- Ga2O3 with an amorphous structure, reaction Ga-O + H2 → Ga-H + H-O of one molecule with one Ga-O bond, one bond chosen as representative, 1.84 Å long, coordination 5 O at the attacked Ga and 3 Ga at the leaving O, angles to the bond at that O 99° and 129°: r²SCAN+rVV10 (remark: this method missed its lab check on reaction energies; a learned potential made the glass; the search is unsure in glasses with a metal; reducing the cations instead may be far more favourable; the attacked bond doesn't fully break) energy of reaction from the separated gas molecule and glass, negative when energetically favored 0.93 eV
- dissociation of adsorbed HCl into adsorbed Cl and H on Si-terminated Mo3Si(110) precovered with 8.9 Cl per nm², lateral cell area: 1.35 nm²: RPBE//rev-vdW-DF2 (remark: not checked against measurements; the layer rearranges into a higher form than its reference, and a lower one may exist) surface reaction energy ΔE, each adsorbate in its own cell 0.82 eV
- CH2CHCH* → CHCHCH* + H* on the Al-terminated Ni2Al3(10-11) surface: rev-vdW-DF2 (remark: not checked against measurements) surface reaction energy ΔE, each adsorbate in its own cell -0.25 eV
- reaction Ti(CH3)2(NH3)Cp2* → Ti(CH3)2Cp2* + NH3* on N/Ti-terminated TiN(100): r²SCAN+rVV10//rev-vdW-DF2 (remark: this method puts whole depositions too far uphill) surface reaction energy ΔE, each adsorbate in its own cell -0.74 eV